Computed values

Hf2 S3 Se5 Ta2 (space group Pm) / rMS-RPBEl / near-Fermi-level density of states (DOS, window half-width ≈ 0.4 eV): 0.342 states/eV per atom
Hf1 Pd1 Pt1 Sc1 (space group F-43m), neutral Pt antisite on the Hf site (Pt<sub>Hf</sub>), 32-atom cell / MVS / near-Fermi-level density of states (DOS, window half-width ≈ 0.4 eV): 0.606 states/eV per atom
Fe3 Ru1 Ta2 (space group P6<sub>3</sub>/mmc) / r²SCAN / near-Fermi-level density of states (DOS, window half-width ≈ 0.4 eV): 0.973 states/eV per atom / spin polarization P close to the Fermi level: 4.33 % / highest spin moment of any atom: 2.530 μB
Ga1 Hf1 Pt6 (space group P4/mmm), neutral N interstitial (N<sub>i</sub>), 32-atom cell / HSE06 / near-Fermi-level density of states (DOS, window half-width ≈ 0.4 eV): 0.311 states/eV per atom
Al1 Mo3 Nb3 Pt1 (space group R3), neutral Mo antisite on the Nb site (Mo<sub>Nb</sub>), 32-atom cell / r²SCAN / near-Fermi-level density of states (DOS, window half-width ≈ 0.4 eV): 1.005 states/eV per atom
Ni3CuAl2 (space group Cmmm), neutral Ni vacancy (next to 6 Al, 2 Cu and 4 Ni), 36-atom cell / r²SCAN / near-Fermi-level density of states (DOS, window half-width ≈ 0.4 eV): 0.451 states/eV per atom
Ca2 Mn1 O6 Ta1 (space group P2<sub>1</sub>/m), neutral Ca monovacancy (V<sub>Ca</sub>) (site 2 of 2), 40-atom cell / PBEsol / near-Fermi-level density of states (DOS, window half-width ≈ 0.4 eV): 0.144 states/eV per atom / spin polarization P close to the Fermi level: 71.17 % / total spin moment m<sub>s</sub> of the cell: 14 μB / highest spin moment of any atom: 2.985 μB
Mg1 Pd2 Y3 (space group P4/mmm) / r²SCAN / near-Fermi-level density of states (DOS, window half-width ≈ 0.4 eV): 0.680 states/eV per atom
Lu1 Pt2 Si2 (space group P4/nmm), Sc atom occupying a Lu lattice site (Sc<sub>Lu</sub>), 1 in 8 / PBEsol / near-Fermi-level density of states (DOS, window half-width ≈ 0.4 eV): 0.445 states/eV per atom
URuSi (space group Pnma) / PBEsol (remark: doubtful: the cells may be in different spin or electronic states, so their differences needn't come from the stated change) / near-Fermi-level density of states (DOS, window half-width ≈ 0.4 eV): 1.518 states/eV per atom
In3 Mg1 Rh1 Sc1 (space group Pmma), La atom occupying a Sc lattice site (La<sub>Sc</sub>), 1 in 4 / MS-B86bl / near-Fermi-level density of states (DOS, window half-width ≈ 0.4 eV): 0.368 states/eV per atom
Sr3Au9Ag2 (space group C2/m), neutral Ag-on-Au antisite (8-fold site), 28-atom cell / PBEsol / near-Fermi-level density of states (DOS, window half-width ≈ 0.4 eV): 0.293 states/eV per atom